Relaxed structures from a DFT study of these cases:
- an O vacancy with added 2 F near the interface of amorphous SiO2 on β-Ga2O3(-201)
- an O vacancy near the interface of amorphous SiO2 on β-Ga2O3(-201)

They can include metastable forms and reference structures, such as a clean host or a free molecule. Learned potentials proposed many of the starting structures, and made any amorphous part.

A periodic cell (F2Ga60O155Si33), relaxed in r2SCAN:
250
Lattice="10.5862 0 0 0.3246 10.5813 0 0 0 27.0751" pbc="T T T"
Ga 8.005 0.583 0.346
Ga 4.106 6.809 0.402
Ga 10.289 2.892 0.605
Ga 1.786 4.754 0.691
O 9.78 1.119 0.82
O 3.521 5.147 0.943
O 5.844 7.166 0.922
O 8.066 9.385 0.861
O 9.005 6.579 1.056
O 2.049 0.368 1.21
O 1.425 3.044 1.165
O 10.787 8.907 1.234
Ga 6.392 8.842 1.286
O 6.945 1.64 1.36
O 6.316 4.475 1.441
O 3.021 8.008 1.373
O 5.129 10.104 1.439
O 4.12 2.372 1.454
O 9.085 3.879 1.516
O 0.832 5.999 1.629
Ga 4.59 4.062 2.226
Ga 9.056 8.438 2.225
Ga 0.16 0.083 2.255
Ga 5.327 1.197 2.284
Ga 7.467 3.226 2.252
Ga 6.615 6.098 2.323
Ga 2.49 2.082 2.407
Ga 1.463 7.551 2.425
Ga 3.535 9.607 2.379
Ga 9.713 5.455 2.516
O 7.238 7.99 2.954
O 9.538 10.04 3.223
O 0.807 1.501 3.316
O 1.725 9.311 3.305
O 3.51 0.715 3.423
O 5.807 2.854 3.414
O 3.022 3.632 3.431
O 7.992 5.314 3.425
O 5.116 5.661 3.387
O 10.093 7.289 3.387
O 6.379 0.085 3.57
O 8.551 2.267 3.595
O 4.566 8.53 3.622
O 0.156 4.364 3.687
O 2.34 6.509 3.739
Ga 8.045 0.593 4.117
Ga 10.241 2.669 4.165
Ga 1.868 4.794 4.195
Ga 4.062 6.869 4.212
Ga 6.226 9.029 4.214
Ga 5.617 3.062 5.217
Ga 9.957 7.315 5.248
Ga 1.558 9.417 5.188
Ga 3.433 0.913 5.264
Ga 7.801 5.209 5.264
O 5.113 1.389 5.821
O 7.305 3.536 5.817
O 1.054 7.758 5.813
O 3.233 9.818 5.816
O 9.493 5.643 5.854
O 8.744 8.508 5.929
O 0.067 0.024 5.964
O 7.911 0.697 5.991
O 2.258 2.112 6.018
O 10.101 2.792 6.028
O 4.456 4.243 6.013
O 6.606 6.416 5.959
O 6.04 9.16 6.031
O 1.682 4.899 6.051
O 3.863 7.029 6.051
Ga 0.706 1.535 7.042
Ga 8.328 2.436 7.027
Ga 2.905 3.639 7.023
Ga 5.077 5.787 7.017
Ga 2.095 6.658 7.016
Ga 7.226 7.919 7.042
Ga 9.413 10.027 6.989
Ga 6.121 0.336 7.062
Ga 10.524 4.529 7.064
Ga 4.25 8.784 7.074
O 9.523 1.187 8.045
O 3.29 5.395 8.007
O 5.469 7.548 8.028
O 7.652 9.655 8.023
O 6.788 1.855 8.078
O 1.108 3.281 8.086
O 8.965 3.946 8.099
O 0.582 6.058 8.118
O 2.711 8.154 8.103
O 4.881 10.335 8.063
O 6.112 4.723 8.235
O 8.281 6.813 8.219
O 10.446 8.92 8.183
O 1.721 0.454 8.279
O 3.922 2.592 8.277
Ga 5.609 3.05 8.832
Ga 7.791 5.149 8.829
Ga 9.961 7.262 8.788
Ga 1.532 9.364 8.827
Ga 3.401 0.927 8.905
Ga 3.117 5.492 9.815
Ga 9.384 1.274 9.909
Ga 5.258 7.705 9.884
Ga 7.505 9.743 9.894
Ga 0.955 3.386 9.954
O 6.997 8.039 10.345
O 9.229 10.159 10.339
O 4.788 5.998 10.354
O 0.465 1.723 10.524
O 2.623 3.867 10.496
O 9.825 7.286 10.645
O 4.177 8.946 10.627
O 6.042 0.279 10.749
O 3.202 1.147 10.716
O 5.577 3.202 10.674
O 7.668 5.208 10.69
O 1.325 9.317 10.666
O 10.341 4.536 10.82
O 8.272 2.297 10.975
O 2.122 6.586 10.973
Ga 5.786 4.916 11.592
Ga 7.936 6.996 11.599
Ga 10.235 9.162 11.631
Ga 0.326 6.163 11.71
Ga 2.708 8.463 11.743
Ga 6.543 1.791 11.78
Ga 3.65 2.754 11.85
Ga 8.827 3.954 11.792
Ga 1.502 0.773 11.893
Ga 4.718 10.452 11.908
O 8.62 8.633 12.407
O 10.417 0.16 12.647
O 4.182 4.444 12.55
O 6.32 6.424 12.564
O 4.892 1.584 12.663
F 7.149 3.648 12.683
Ga 2.957 5.746 12.69
O 2.962 10.089 12.655
O 2.013 2.349 12.846
O 8.947 5.913 12.928
O 0.685 7.86 12.855
O 1.264 5.162 12.988
O 3.614 7.372 13.007
O 5.663 9.317 13.149
O 7.518 0.721 13.328
O 9.741 3.01 13.303
Ga 9.24 1.256 13.459
Ga 7.432 9.484 13.476
Ga 0.911 3.513 13.737
Ga 5.361 7.556 13.741
F 5.674 3.806 14.437
Si 8.396 6.543 14.411
Si 0.576 7.835 14.504
O 7.347 7.808 14.464
O 9.744 7.228 15.019
O 0.813 9.374 14.988
O 1.667 6.825 15.121
O 7.744 5.283 15.243
O 1.035 4.101 15.44
O 4.849 7.159 15.439
O 9.348 0.661 15.521
Si 6.724 4.062 15.574
O 7.543 2.654 15.755
Si 1.542 5.496 16.07
Si 0.57 10.536 16.07
O 1.27 1.216 16.186
Si 8.113 1.335 16.48
O 3.083 5.328 16.523
O 3.425 2.842 16.714
O 5.678 4.356 16.771
Si 4.874 7.945 16.804
O 6.965 0.278 16.891
O 3.903 9.283 16.855
Si 4.096 4.249 17.149
O 0.5 5.884 17.245
O 6.408 8.43 17.155
Si 2.168 2.024 17.322
O 0.5 9.783 17.475
O 8.956 1.729 17.785
Si 6.769 9.745 18.006
O 4.326 7.135 18.115
O 2.924 0.955 18.236
O 1.279 2.942 18.327
O 8.153 4.181 18.297
Si 3.796 10.04 18.296
Si 10.622 6.285 18.725
O 4.165 4.576 18.751
O 5.369 10.124 18.792
O 9.018 6.497 18.903
Si 0.976 9.245 18.94
Si 8.51 2.746 18.956
O 7.994 9.503 19.044
O 6.395 6.074 19.129
O 0.692 7.683 19.14
Si 4.778 6.027 19.187
O 2.578 9.366 19.168
Si 7.852 5.451 19.282
O 7.122 2.213 19.603
Si 0.671 3.488 19.738
O 0.532 5.097 19.703
O 9.783 2.826 19.941
O 10.536 10.086 19.896
Si 8.981 9.774 20.307
O 4.23 6.354 20.662
O 7.951 4.876 20.788
O 1.547 3.131 21.029
Si 6.892 1.55 21.073
O 8.023 0.409 21.155
O 5.392 0.957 21.187
O 9.096 8.514 21.321
O 3.253 10.338 21.737
Si 7.233 4.32 22.13
Si 4.358 5.718 22.147
Si 4.126 0.812 22.184
O 7.206 2.699 22.166
O 5.693 4.799 22.202
O 3.523 2.279 22.428
Si 2.347 3.37 22.41
O 3.038 4.829 22.484
O 0.879 8.789 22.572
Si 9.819 8.612 22.774
Si 2.146 9.795 22.853
O 4.512 6.941 23.177
O 8.154 4.874 23.322
O 1.163 0.581 23.381
O 9.225 9.948 23.489
O 4.731 0.317 23.601
O 9.347 7.282 23.572
O 1.343 3.135 23.694
O 3.085 9.208 24.026
Si 8.268 6.223 24.203
Si 0.803 1.77 24.385
O 6.781 6.784 24.376
O 9.798 1.624 24.645
Si 5.239 7.186 24.615
Si 4.396 9.923 24.694
Si 8.941 0.227 24.852
O 5.411 8.75 25.068
O 7.621 0.666 25.638
O 8.751 5.8 25.663
O 4.31 6.495 25.714
O 1.457 1.534 25.872
O 9.954 9.735 25.881
O 3.666 0.179 26.02
O 0.272 7.258 26.279
O 1.828 9.437 26.307
Si 2.186 0.287 26.644
O 0.181 4.638 26.68
Si 0.403 8.811 26.661
Si 9.856 6.059 26.784

A periodic cell (F2Ga60O155Si33), relaxed in r2SCAN:
250
Lattice="10.5862 0 0 0.3246 10.5813 0 0 0 27.0751" pbc="T T T"
Ga 7.976 0.611 0.341
Ga 4.084 6.84 0.361
Ga 10.252 2.917 0.619
Ga 1.754 4.776 0.695
O 9.757 1.139 0.82
O 3.498 5.175 0.91
O 5.811 7.19 0.93
O 8.031 9.414 0.871
O 8.97 6.583 1.048
O 1.401 3.055 1.149
O 2.037 0.357 1.218
O 10.755 8.918 1.242
Ga 6.364 8.862 1.317
O 6.916 1.659 1.373
O 3.01 8.02 1.383
O 4.088 2.394 1.462
O 9.05 3.897 1.54
O 6.277 4.502 1.457
O 5.108 10.125 1.489
O 0.815 6.008 1.662
Ga 4.549 4.091 2.225
Ga 9.026 8.473 2.233
Ga 0.135 0.101 2.251
Ga 5.295 1.225 2.306
Ga 7.427 3.25 2.265
Ga 6.572 6.123 2.343
Ga 2.458 2.105 2.406
Ga 1.45 7.567 2.427
Ga 3.508 9.623 2.401
Ga 9.677 5.486 2.525
O 7.201 8.025 2.975
O 9.508 10.072 3.233
O 0.775 1.527 3.309
O 1.7 9.328 3.309
O 3.471 0.748 3.442
O 5.758 2.881 3.426
O 2.982 3.669 3.432
O 7.952 5.353 3.442
O 5.079 5.684 3.417
O 10.056 7.326 3.388
O 6.341 0.115 3.603
O 8.512 2.295 3.607
O 10.713 4.394 3.694
O 4.529 8.554 3.664
O 2.308 6.546 3.776
Ga 8.012 0.623 4.128
Ga 10.207 2.699 4.154
Ga 1.832 4.828 4.216
Ga 6.189 9.062 4.25
Ga 4.031 6.892 4.257
Ga 5.558 3.108 5.228
Ga 9.925 7.369 5.248
Ga 1.542 9.436 5.188
Ga 3.397 0.955 5.28
Ga 7.762 5.255 5.29
O 5.07 1.432 5.844
O 7.249 3.574 5.8
O 9.466 5.7 5.821
O 1.015 7.801 5.844
O 3.201 9.863 5.839
O 0.046 0.04 5.95
O 7.865 0.73 6.005
O 10.082 2.826 6.013
O 6.569 6.448 6.024
O 8.704 8.532 5.978
O 2.241 2.163 6.052
O 4.425 4.277 6.092
O 1.653 4.942 6.079
O 3.826 7.062 6.101
O 6.003 9.194 6.073
Ga 0.681 1.569 7.008
Ga 8.28 2.497 7.01
Ga 10.488 4.597 7.043
Ga 9.381 10.059 6.974
Ga 6.071 0.379 7.088
Ga 2.858 3.692 7.093
Ga 5.036 5.828 7.09
Ga 2.053 6.705 7.066
Ga 7.187 7.947 7.107
Ga 4.209 8.834 7.106
O 8.891 4.082 7.945
O 9.513 1.2 7.966
O 6.728 1.914 8.084
O 1.054 3.333 8.12
O 3.231 5.443 8.088
O 0.51 6.125 8.122
O 5.42 7.597 8.084
O 2.658 8.227 8.125
O 7.596 9.703 8.074
O 4.823 10.388 8.101
O 1.655 0.522 8.325
O 6.079 4.786 8.338
O 8.216 6.845 8.327
O 10.366 8.993 8.261
O 3.868 2.637 8.362
Ga 5.559 3.11 8.861
Ga 7.782 5.15 8.935
Ga 9.908 7.313 8.851
Ga 1.476 9.419 8.86
Ga 3.343 0.963 8.979
Ga 9.466 1.252 9.787
Ga 2.998 5.597 9.916
Ga 5.208 7.763 9.933
Ga 7.405 9.807 9.94
F 8.471 2.789 9.994
Ga 0.915 3.451 9.982
O 4.695 6.066 10.408
O 6.94 8.096 10.428
O 9.077 10.338 10.458
O 0.379 1.817 10.624
O 2.576 3.932 10.579
O 9.728 7.376 10.72
O 4.102 8.985 10.677
O 1.211 9.494 10.706
O 5.877 0.328 10.757
O 3.107 1.19 10.79
O 5.516 3.322 10.759
O 10.285 4.608 10.824
O 1.908 6.805 10.765
O 7.605 5.152 10.851
Ga 6.19 1.853 11.74
Ga 5.616 5.056 11.669
Ga 0.332 6.215 11.701
Ga 7.919 7.079 11.71
Ga 2.574 8.433 11.71
Ga 10.129 9.261 11.701
Ga 8.809 3.881 11.784
Ga 1.396 0.753 11.958
Ga 3.466 2.827 11.97
Ga 4.599 10.43 12.006
O 7.861 2.234 12.207
O 8.528 8.765 12.505
O 6.287 6.502 12.609
O 10.278 0.238 12.724
O 2.865 10.043 12.699
O 4.713 1.608 12.774
O 4.132 4.479 12.79
O 1.924 2.324 12.941
O 1.309 5.137 12.906
O 3.612 7.365 12.915
O 0.716 7.901 12.854
O 8.974 6.024 12.995
O 5.719 9.395 13.243
Ga 9.017 1.379 13.421
O 9.726 3.133 13.353
Ga 2.949 5.777 13.352
Ga 5.314 7.65 13.714
Ga 0.852 3.551 13.768
F 6.678 3.972 13.754
Ga 7.474 9.435 13.852
O 7.682 0.497 14.417
Si 8.553 6.582 14.521
Si 0.724 7.853 14.499
O 7.409 7.738 14.619
O 1.805 6.676 14.949
O 1.15 9.296 15.04
O 9.905 7.306 15.087
Si 7.083 4.01 15.322
O 8.064 5.297 15.4
O 4.765 7.245 15.382
O 0.975 4.114 15.477
O 7.769 2.603 15.628
O 9.662 0.53 15.674
O 5.686 4.2 16.092
Si 1.636 5.44 16.071
Si 8.142 1.073 16.192
Si 0.784 10.414 16.163
O 1.54 1.026 16.348
O 3.218 5.181 16.263
O 3.542 2.7 16.652
O 6.947 0.123 16.826
Si 4.882 7.947 16.797
Si 4.273 4.113 16.866
O 3.977 9.317 16.934
O 6.431 8.311 17.165
O 0.789 6.035 17.282
Si 2.366 1.911 17.431
O 0.682 9.538 17.505
O 8.782 1.576 17.653
O 4.298 7.037 18.021
Si 6.859 9.635 17.991
O 8.073 4.111 18.18
O 1.429 2.872 18.343
O 3.168 0.964 18.447
O 4.507 4.466 18.434
Si 3.931 10.004 18.418
Si 8.428 2.635 18.774
Si 10.745 6.253 18.757
O 9.13 6.389 18.786
O 5.506 9.974 18.885
Si 4.897 5.937 19.028
O 6.5 6.126 19
Si 1.097 9.149 19.017
O 8.127 9.393 18.98
Si 7.914 5.395 19.171
O 2.695 9.313 19.247
O 0.778 7.605 19.343
O 7.068 2.189 19.558
O 0.59 4.993 19.65
O 9.745 2.754 19.726
Si 0.649 3.38 19.684
O 10.639 10.05 19.896
Si 9.068 9.743 20.256
O 4.289 6.134 20.504
O 7.967 4.855 20.694
Si 6.937 1.515 21.026
O 8.094 0.397 21.055
O 1.395 3.034 21.061
O 5.467 0.871 21.248
O 9.137 8.51 21.311
O 3.299 10.277 21.752
Si 4.386 5.618 22.041
O 7.292 2.666 22.11
Si 7.288 4.287 22.053
Si 4.145 0.793 22.173
O 3.528 2.267 22.25
O 5.733 4.724 22.164
Si 2.325 3.322 22.347
O 3.032 4.776 22.369
O 0.891 8.767 22.593
Si 9.825 8.622 22.775
Si 2.167 9.764 22.856
O 4.498 6.865 23.06
O 8.219 4.873 23.23
O 1.191 0.565 23.354
O 9.247 9.977 23.479
O 9.313 7.31 23.583
O 4.637 0.43 23.671
O 1.422 3.103 23.705
O 3.088 9.177 24.045
Si 8.256 6.198 24.155
O 6.736 6.665 24.312
Si 0.869 1.739 24.387
Si 5.218 7.165 24.501
O 9.866 1.614 24.683
Si 4.408 9.898 24.684
Si 8.959 0.244 24.853
O 5.49 8.739 24.859
O 7.638 0.715 25.626
O 8.717 5.784 25.63
O 4.271 6.59 25.658
O 1.566 1.486 25.848
O 9.915 9.727 25.891
O 3.711 0.015 26.099
O 0.231 7.253 26.286
O 1.796 9.411 26.313
Si 2.213 0.227 26.658
O 10.725 4.649 26.697
Si 0.365 8.806 26.667
Si 9.799 6.06 26.768

A periodic cell (F2Ga60O155Si33), relaxed in r2SCAN:
250
Lattice="10.5862 0 0 0.3246 10.5813 0 0 0 27.0751" pbc="T T T"
Ga 4.099 6.815 0.298
Ga 7.986 0.606 0.351
Ga 10.26 2.919 0.621
Ga 1.76 4.779 0.675
O 9.765 1.141 0.82
O 3.503 5.171 0.89
O 5.821 7.185 0.873
O 8.05 9.409 0.869
O 1.412 3.061 1.137
O 8.981 6.612 1.088
O 2.054 0.372 1.194
O 10.778 8.921 1.24
O 3.029 8.014 1.335
Ga 6.373 8.854 1.27
O 6.935 1.669 1.371
O 4.111 2.399 1.444
O 6.297 4.502 1.432
O 5.124 10.129 1.442
O 9.067 3.91 1.536
O 0.813 6.018 1.63
Ga 4.568 4.097 2.207
Ga 9.037 8.454 2.232
Ga 0.147 0.098 2.253
Ga 5.312 1.225 2.29
Ga 7.445 3.261 2.267
Ga 6.589 6.128 2.305
Ga 2.478 2.108 2.389
Ga 1.476 7.569 2.402
Ga 3.526 9.623 2.362
Ga 9.697 5.487 2.543
O 7.201 8.011 2.943
O 9.522 10.062 3.225
O 0.796 1.527 3.3
O 1.722 9.33 3.293
O 3.501 0.75 3.416
O 5.788 2.891 3.418
O 3.002 3.668 3.408
O 7.961 5.337 3.426
O 5.094 5.691 3.375
O 10.069 7.311 3.4
O 6.361 0.114 3.579
O 8.54 2.295 3.604
O 4.54 8.555 3.622
O 0.151 4.391 3.695
O 2.328 6.537 3.738
Ga 8.03 0.622 4.115
Ga 10.234 2.695 4.163
Ga 1.862 4.823 4.209
Ga 4.048 6.893 4.222
Ga 6.198 9.059 4.213
Ga 5.592 3.115 5.222
Ga 1.555 9.446 5.183
Ga 3.42 0.962 5.258
Ga 7.775 5.257 5.264
Ga 9.95 7.348 5.26
O 5.099 1.438 5.829
O 7.284 3.581 5.82
O 1.046 7.796 5.82
O 3.225 9.867 5.809
O 9.47 5.674 5.854
O 8.732 8.545 5.936
O 0.062 0.065 5.95
O 7.895 0.744 5.991
O 2.258 2.169 6.021
O 10.099 2.836 6.026
O 4.435 4.289 6.034
O 6.582 6.457 5.972
O 6.019 9.2 6.033
O 1.682 4.941 6.063
O 3.848 7.063 6.063
Ga 0.711 1.579 7.027
Ga 8.31 2.482 7.011
Ga 5.049 5.83 7.049
Ga 2.091 6.696 7.048
Ga 7.205 7.963 7.048
Ga 9.403 10.069 6.974
Ga 6.103 0.391 7.068
Ga 2.894 3.694 7.068
Ga 10.518 4.569 7.062
Ga 4.238 8.834 7.076
O 9.514 1.24 8.016
O 5.453 7.589 8.043
O 7.631 9.714 8.017
O 6.785 1.906 8.112
O 1.113 3.335 8.103
O 8.96 3.97 8.111
O 3.276 5.444 8.076
O 0.548 6.107 8.089
O 2.698 8.225 8.085
O 4.868 10.382 8.079
O 6.1 4.76 8.245
O 8.264 6.862 8.225
O 10.429 8.988 8.192
O 1.711 0.514 8.275
O 3.914 2.632 8.312
Ga 7.783 5.188 8.809
Ga 9.955 7.317 8.774
Ga 1.526 9.42 8.828
Ga 3.386 0.969 8.935
Ga 5.593 3.101 8.874
Ga 9.377 1.363 9.85
Ga 3.111 5.58 9.926
Ga 5.259 7.735 9.9
Ga 7.445 9.863 9.877
Ga 0.982 3.453 9.975
O 6.99 8.143 10.332
O 9.167 10.279 10.344
O 4.81 6.029 10.4
O 0.429 1.807 10.529
O 2.649 3.923 10.567
O 9.838 7.373 10.625
O 5.974 0.386 10.746
O 3.147 1.177 10.748
O 5.574 3.278 10.721
O 7.676 5.255 10.669
O 2.03 6.82 10.745
O 4.178 8.96 10.665
O 1.329 9.472 10.664
O 10.399 4.631 10.84
O 8.332 2.314 11.138
Ga 7.988 7.088 11.502
Ga 10.23 9.22 11.562
Ga 5.729 4.977 11.69
Ga 0.487 6.234 11.668
Ga 2.698 8.402 11.742
Ga 6.418 1.877 11.839
Ga 8.809 4.178 11.825
Ga 1.492 0.74 11.864
Ga 4.661 10.487 11.925
Ga 3.552 2.845 11.964
O 8.647 8.702 12.406
O 6.394 6.5 12.545
O 10.377 0.218 12.603
O 4.784 1.634 12.714
O 2.938 10.048 12.673
Ga 9.116 1.47 12.831
F 7.014 3.713 12.764
O 4.23 4.461 12.793
O 9.026 6.007 12.795
O 0.712 7.912 12.809
O 1.926 2.361 12.882
O 1.436 5.211 12.989
O 3.667 7.321 13.015
O 9.665 3.168 13.24
O 5.694 9.405 13.154
O 7.472 0.832 13.284
Ga 7.475 9.584 13.466
Ga 3.119 5.706 13.576
Ga 0.821 3.59 13.682
Ga 5.428 7.645 13.698
Si 8.407 6.591 14.264
Si 0.524 7.917 14.442
O 7.378 7.863 14.436
O 7.817 5.192 14.841
O 0.729 9.428 14.939
O 9.745 7.207 14.961
O 1.623 6.922 15.096
O 0.674 4.24 15.39
O 4.897 7.179 15.395
O 5.369 3.941 15.546
O 9.16 0.47 15.713
O 3.073 5.2 15.722
Si 6.959 4.208 15.773
O 7.648 2.747 15.943
Si 1.423 5.534 15.95
Si 0.385 10.451 16.135
O 1.079 1.125 16.32
O 3.121 2.809 16.424
Si 4.061 4.109 16.486
Si 8.089 1.329 16.611
Si 4.921 7.958 16.773
O 3.9 9.248 16.86
O 6.81 0.429 17.044
F 6.862 5.173 17.023
O 6.431 8.493 17.118
Si 2.076 1.959 17.308
O 0.809 5.909 17.377
O 0.441 9.528 17.455
O 8.972 1.614 17.932
O 4.401 4.522 18.031
O 4.423 7.068 18.049
O 3.045 0.996 18.139
Si 6.725 9.774 18.052
Si 3.784 10.04 18.283
O 1.279 2.887 18.372
O 8.427 4.102 18.476
Si 10.72 6.238 18.818
O 9.102 6.466 18.904
O 5.32 10.041 18.865
Si 4.874 5.816 18.95
Si 0.947 9.177 18.957
Si 8.614 2.643 19.11
O 2.535 9.438 19.145
O 7.959 9.479 19.062
O 6.458 5.911 19.265
O 0.771 7.619 19.314
Si 7.975 5.39 19.368
O 7.153 2.25 19.7
Si 0.713 3.395 19.811
O 0.528 5.001 19.773
O 10.504 10.047 19.879
O 9.881 2.653 20.111
Si 8.956 9.739 20.315
O 4.156 5.859 20.411
O 8.098 4.872 20.899
O 1.68 3.061 21.035
Si 6.9 1.534 21.138
O 8.01 0.37 21.175
O 5.387 0.973 21.204
O 9.074 8.482 21.331
O 3.246 10.328 21.737
Si 4.389 5.588 22.012
Si 4.133 0.776 22.208
O 7.261 2.65 22.248
Si 7.309 4.274 22.185
O 5.759 4.737 22.168
Si 2.382 3.323 22.462
O 3.084 4.77 22.53
O 3.547 2.227 22.556
O 0.86 8.772 22.563
Si 9.802 8.587 22.782
Si 2.127 9.777 22.842
O 4.531 6.895 22.969
O 1.144 0.561 23.371
O 8.195 4.796 23.418
O 9.209 9.921 23.505
O 4.762 0.234 23.59
O 9.338 7.251 23.576
O 1.319 3.118 23.696
O 3.066 9.169 24.007
Si 8.253 6.201 24.214
O 6.742 6.717 24.255
Si 0.795 1.745 24.385
Si 5.196 7.122 24.465
O 9.793 1.604 24.656
Si 4.391 9.858 24.674
Si 8.922 0.217 24.86
O 5.396 8.663 24.986
O 7.602 0.669 25.64
O 4.268 6.455 25.592
O 8.67 5.876 25.718
O 1.488 1.512 25.851
O 9.93 9.738 25.899
O 3.678 0.106 26.01
O 0.248 7.264 26.29
O 1.811 9.428 26.294
Si 2.196 0.264 26.631
O 10.717 4.661 26.683
Si 0.385 8.817 26.668
Si 9.816 6.085 26.808
